[rVV10] beta-GaS, Sb_{S} defect, 1 in 16: substitutional energy = 2.60 eV
[HSE06 hybrid DFT] Pt2Ge (space group P31m), Au_{Pt} defect (11-fold site), 1 in 18: substitutional energy = 0.63 eV
[DFT (PBEsol)] Sc4As3Se (space group Pm-3m), P_{Se} defect, 1 in 4: substitutional energy = 0.35 eV
[r2SCAN+D3(BJ)-ATM+SOC] Nb4ZnSnC2 (space group P-6m2), Cd substituting for Zn, 1 in 4 (remark: doubtful: it includes the strain energy of another functional's geometry): substitutional energy = 0.21 eV
[r2SCAN+SOC] ScAgGa (space group P31m), Au_{Ag} defect (next to 3 Ga and 6 Sc), 1 in 9 (remark: doubtful: it includes the strain energy of another functional's geometry): substitutional energy = -1.32 eV
[HSE06 hybrid DFT] elpasolite-type K2LiFeF6 (space group Fm-3m), Br_{F} defect, 1 in 24: substitutional energy = 3.47 eV
[r2SCAN+SOC] Zn7Al (space group Fm-3m), Hg_{Al} defect, 1 in 4: substitutional energy = 0.37 eV
[DFT-LDA] lime (CaO), Si_{O} defect, 1 in 16 (remark: doubtful: it includes the strain energy of another functional's geometry): substitutional energy = 11.53 eV
[r2SCAN meta-GGA] BaLu2O4 (space group I4_1/amd), P_{O} defect, 1 in 16: substitutional energy = 6.05 eV
[HSE06 hybrid DFT] ordered Mg0.5Cd0.5S0.5Se0.5 (space group Cm), Cu_{Mg} defect (next to 1 S and 3 Se), 1 in 8 (remark: doubtful: it includes the strain energy of another functional's geometry): substitutional energy = 3.23 eV
[DFT (PBEsol)] YMnPt6 (space group P4/mmm), Zn_{Pt} defect (next to 4 Mn and 8 Pt), 1 in 24: substitutional energy = -0.59 eV
[MACE-MPA-0 (machine-learned potential)] HfAlC2 (space group P4/mmm), Zn_{Al} defect, 1 in 8: substitutional energy = 1.87 eV
[r2SCAN meta-GGA] Co4Al13 (space group Pnnm), Hg substituting for Al (site 8 of 15), 1 in 78: substitutional energy = 1.42 eV
[r2SCAN meta-GGA] chalcopyrite CdGeP2, Ti_{Cd} defect, 1 in 8: substitutional energy = -0.31 eV
[BEEF-vdW] ordered PbS0.75Se0.25 (space group Cmmm), P_{S} defect (site 3 of 3), 1 in 12: substitutional energy = 2.04 eV
[MACE-MPA-0 (machine-learned potential)] ordered Ta1.75Nb0.25C (space group P3m1), Cl_{C} defect (site 4 of 4), 1 in 16: substitutional energy = 3.72 eV
[TM] PbO (space group P63mc), Bi substituting for Pb (site 2 of 2), 1 in 16 (remark: doubtful: it includes the strain energy of another functional's geometry): substitutional energy = 0.77 eV
[PET-OMat-S (machine-learned potential)] Ba5Bi2OTe (space group P4/mmm), I substituting for Te, 1 in 4: substitutional energy = 0.28 eV
[DFT (PBEsol)] ordered Rb0.5Li0.5Br (space group P4/nmm), Se_{Br} defect (6-fold site), 1 in 16 (remark: doubtful: the cell's symmetry or starting geometry may have kept it from a lower structure): substitutional energy = 3.11 eV
[r2SCAN meta-GGA] LaZnAl (space group P4/nmm), Ga_{Al} defect, 1 in 8: substitutional energy = -0.18 eV
[r2SCAN meta-GGA] anti-ReO3 Cu3N, Ir_{Cu} defect, 1 in 24: substitutional energy = 1.74 eV
[HSE06 hybrid DFT] A15 Cr3Si, Y_{Cr} defect, 1 in 24: substitutional energy = 3.05 eV
[r2SCAN meta-GGA] delafossite PdCoO2 (space group R-3m), C_{O} defect, 1 in 14: substitutional energy = 4.60 eV
[r2SCAN meta-GGA] akimotoite (MgSiO3) (space group R-3), Au_{Si} defect, 1 in 8 (remark: doubtful: two programs disagree under PBEsol): substitutional energy = 10.57 eV